According to HSE06 hybrid DFT, interstitial Cu in alpha-Al2O3 (R-3c) (charge +2, spin 1/2, about Ci symmetry, nucleus: Al with 6 O at 1.81 to 1.99 Å and 1 Cu at 2.25 Å, 2.25 Å from the atom with the most spin, mean of 2 alike) (remark: the isotropic part lacks core polarization) has an isotropic hyperfine parameter a for ²⁷Al of -5.75 MHz and a ²⁷Al dipolar hyperfine coupling b (A∥ = a_iso + 2b) of 0.92 MHz.

At the detailed balance with unit sticking on optB88-vdW//rev-vdW-DF2 level, MoF5 adsorbed on Si-terminated Mo3Si(110) (remark: the same calculation in rev-vdW-DF2 missed its lab check on binding energies; some starts fell apart, so it may be short-lived) shows a log₁₀ of the desorption rate coefficient in s⁻¹ at 200 °C of -11.0, a log₁₀ of the desorption rate coefficient in s⁻¹ at 300 °C of -5.7 and a log₁₀ of the desorption rate coefficient in s⁻¹ at 400 °C of -2.1.

According to r2SCAN+rVV10//rev-vdW-DF2, the reaction Mo(C6H6)* → Mo* + C6H6* on Si-terminated hexagonal MoSi2(10-11) (remark: this method puts whole depositions too far uphill) has a reaction energy E_rxn, non-interacting separate adsorbates of 2.29 eV.

At the r2SCAN-D4//ωB97X-D3(BJ) level, the gas-phase dissociative ionization e⁻ + OSiMe3 → Si(O)Me2 + CH3⁺ + 2 e⁻ (parent molecule: trimethylsiloxyl radical) (remark: not checked against measurements) shows a thermochemical threshold at 0 K of 11.21 eV.

According to r2SCAN+rVV10//rev-vdW-DF2, the reaction Ir(acac)3(g) + 9/2 Zn(C2H5)2(g) → Ir(s) + 9/2 Zn(g) + 27/2 C2H4(g) + 6 CO(g) + 6 H2(g) (acac: acetylacetonate) (remark: this method missed its lab check, putting depositions too far uphill) has an E_elec(products) − E_elec(reactants) of 22.96 eV, a ΔrG at 200 °C, pi = 1 bar for every gas of 4.27 eV, a ΔrG at 300 °C, pi = 1 bar for every gas of 0.88 eV and a ΔrG at 400 °C, pi = 1 bar for every gas of -2.49 eV.

According to rev-vdW-DF2, solid Ga(C7H9N)Cl2H (C7H9N has SMILES Cc1cncc(C)c1) (molecular crystal, sp. gr. P21/c, Z(primitive) = 4) (remark: this method missed its lab check on differences between like compounds; probably too high, as the crystal has no thermal expansion or disorder) has an entropy change on sublimation at 298 K and 1 bar of 224 J/(mol K).

At the r2SCAN meta-GGA level, a Ga atom (bonded to 4 O; 3.37 Å from the defect) at an O vacancy holding two H (charge 0; as two H on metals; the missing O was bonded to 2 Ga and 1 Zn; nearest metals Ga at 1.7 Å, Ga at 1.9 Å, Zn at 2.0 Å, Zn at 3.8 Å and In at 3.9 Å) in amorphous InGaZnO4 (remark: such values missed their lab check; a learned potential made the glass) shows a NQCC C_Q for Ga-71 of -8.5 MHz and an EFG asymmetry parameter η of 0.48.

According to HSE06 hybrid DFT, a Ga vacancy near the interface of pseudomorphic Al0.5Ga0.5N on GaN(0001) (6.0 Å into the Al0.5Ga0.5N from interface 2, the N face, (000-1), of GaN against Al0.5Ga0.5N, at a site bonded to 4 N) (remark: one site in one model; this method missed its lab check) has an energy of the 0/-1 transition level relative to the valence-band edge of GaN of 1.18 eV, a conduction band minimum of GaN minus the (0/-1) charge transition level of 2.03 eV, an energy of the 0/-1 transition level relative to the valence-band edge of Al0.5Ga0.5N of 1.65 eV, a conduction band minimum of Al0.5Ga0.5N minus the (0/-1) charge transition level of 2.50 eV, an energy of the -1/-2 transition level relative to the valence-band edge of GaN of 1.58 eV and a conduction band minimum of GaN minus the (-1/-2) charge transition level of 1.63 eV.

At the r2SCAN meta-GGA level, H_i in a-In-Sn-O (In:Sn = 9:1) (153-atom supercell, sample 5) (remark: a learned potential made the glass; not checked against measurements) shows an arithmetic mean of the energies at all O sites, relative to the lowest-energy form found, at charge +1 of 0.75 eV and an energy standard deviation across all O sites, charge +1 of 0.37 eV.

At the r2SCAN meta-GGA level, wz-Al0.75Sc0.25N:Mg,Hf with 8.33% Mg and 8.33% Hf as percentages of all cation sites (σ = 0, monodomain, single SQS configuration, Al28Sc12Hf4Mg4N48) (remark: not checked against measurements) shows a piezoelectric stress coefficient e33 of 2.61 C/m2, a piezoelectric stress coefficient e31 of -0.72 C/m2, a piezoelectric stress coefficient e15 of -0.24 C/m2 and a thin-film piezoelectric stress constant e31,f (clamped) of -2.47 C/m2.

At the scalar-relativistic PBE0 level, the beryllium–niobium neutral-atom pair in isolation (state: lowest found, energy reference: free atoms) (remark: not checked against measurements) shows an interaction potential at an internuclear distance of 0.8 Å of 84.90 eV, an interaction potential at an internuclear distance of 0.9 Å of 52.60 eV, an interaction potential at an internuclear distance of 1 Å of 32.51 eV, an interaction potential at an internuclear distance of 1.1 Å of 20.29 eV, an interaction potential at an internuclear distance of 1.2 Å of 13.01 eV and an interaction potential at an internuclear distance of 1.3 Å of 8.717 eV.

At the ωB97X-D3(BJ) level, gaseous WCl3(OH)⁻ (quartet, anion of: trichloro(hydroxo)tungsten) shows a center-to-ligand d_min(W–Cl) of 2.349 Å, a longest center-to-ligand W–Cl distance of 2.425 Å, a W–O distance of 1.918 Å, a smallest chlorine–tungsten–chlorine angle of 94 deg, a largest Cl–W–Cl bond angle of 157 deg and a smallest ∠(Cl–W–O) of 85 deg.

According to r2SCAN meta-GGA, gallium mononitride (GaN) (P6_3mc, No. 186) (wurtzite, [2-1-10] tension under constant 2 GPa hydrostatic tensile stress, other stress components relaxed, stress and strain relative to the hydrostatic state) has a d(Ga–N) of the most stretched bond at tensile strain ε = 27.5% of 2.201 Å and a d(Ga–N) of the most stretched bond at tensile strain ε = 30% of 2.218 Å.

At the ωB97M-V/SMD//B3LYP-D4 level, the second transition state in the aqueous cleavage of the Si-Cl bond of Si(SiH3)3-Cl (a cluster model of silicon after a halogen's etch) by water (helped by H3PO4) (3 further explicit waters, etchant at 1 mol/L, associative path; at this point: Si-Cl breaks and H transfer) shows a Si-Cl Wiberg bond order (bond to the leaving group) of 0.19, a q_IAO(central Si) of 0.38 e and an IAO partial charge of the leaving chlorine atom of -0.68 e.

At the r2SCAN+rVV10 level, an Ga3≡As• dangling bond near the HfO2/GaAs(110) interface (1.3 Å into the GaAs from interface 1, the upper (110) face of GaAs against HfO2, total charge 0, reaction: As• + H2 → As-H + H) (remark: one path at one site in one model; the released atom ends up bonded, not free; an end point may not be fully relaxed; not checked against measurements) shows an energy of the transition state relative to the neutral passivated site alone and a free H atom of -0.94 eV and an energy of the final state relative to the neutral passivated site alone and a free H atom of -0.95 eV.

According to rev-vdW-DF2, cyclo[CH(SiH3)CHCHCHCH](ads) → C5H5(ads) + SiH3(ads) over Si-terminated NiSi2 (111) (remark: this method missed its lab check) has an activation energy (Ea) relative to the adsorbed reactant state of 1.37 eV and a transition-state energy relative to the gas-phase reactant of 0.04 eV.